First-principles data

LaPdCuZn in R3m by HISS+SOC => calculated band gap Eg 0.0 eV
TaSbRh₆ in P4/mmm by HSE06 => calculated band gap Eg 0.0 eV
SnSc₆Te₁₀ in R-3m by HSE06+D3 => calculated band gap Eg 0.6 eV
AuAg₄ in Immm by HSE06 => calculated band gap Eg 0.0 eV
SnTe₂ (tin ditelluride) in P-3m1 by r2SCAN+D3(BJ) => calculated band gap Eg 0.0 eV
C₁₄H₁₀N₄ in P-1 by HSE06+D3(BJ) => calculated band gap Eg 3.5 eV
MoReS₃Se in P3m1, pressurized to 4 GPa by LDA => calculated band gap Eg 0.0 eV
LiC₂Se₂ in C2/m by r2SCAN0 => calculated band gap Eg 1.8 eV
BaLaPd₂P₂ in P-3m1 by HSE06 => calculated band gap Eg 0.0 eV
Li₂MnSiSe₄ in I-42m, (001) biaxial strain, ε = +0.75% by HSE06 => calculated band gap Eg 3.0 eV
CoSn₄ in P4/nbm by HSE06 => calculated band gap Eg 0.0 eV
Hf₃SSe₃Te₂ in Cm, (100) biaxial strain, ε = +0.8% by r2SCAN+D3(BJ) => calculated band gap Eg 0.2 eV
tetragonal CHN, pressurized to 2 GPa by PBE0 => calculated band gap Eg 9.0 eV
BaCrO₄ (barium chromate(VI)) in I4₁/a, pressurized to 10 GPa by HSE06 => calculated band gap Eg 4.1 eV [experiment: BaCrO4 (Pnma) at ambient pressure: band gap = 2.63 eV]
Au₆CuAl₂ in C2/m by HSE06 => calculated band gap Eg 0.0 eV
K₂TiBr₆ (potassium hexabromotitanate(IV)) in I4/m by HSE06 => calculated band gap Eg 2.8 eV
SrIr₂Si₂ in I4/mmm, +3% [100] uniaxial strain, lateral dimensions fixed by HSE06 => calculated band gap Eg 0.0 eV
C₅H₅NO₃S in P2₁/c, pressurized to 2 GPa by HSE06+D3(BJ) => calculated band gap Eg 4.3 eV
ordered Hf₀.₅Ti₀.₅NiSi in Amm2, ε_biax = +3% in the (001) plane, all other strains zero by optB86b-vdW => calculated band gap Eg 0.0 eV
ordered In₀.₅Al₀.₅Sb₀.₅As₀.₅ in P3m1 by GW (G₀W₀@HSE06) => calculated band gap Eg 0.9 eV
AlGa₄NP₄ in P1, (001) biaxial strain, ε = -2.4% by DD-RSH-CAM => calculated band gap Eg 2.1 eV
KAsS₃ in Immm by PBEsol => calculated band gap Eg 0.8 eV
YScO4 in Cm, -1% biaxial strain in the (001) plane by HSE06 => calculated band gap Eg 5.5 eV
C₆H₁₂N₃OP in R3m, pressurized to 4 GPa by r2SCAN => calculated band gap Eg 4.4 eV